At the r2SCAN level, La on C's site in 4H-SiC (P63mc) (4H polytype, hexagonal (h) C site, charge -1, La relaxed off the site) shows a displacement of La from the lattice site of 0.65 Å.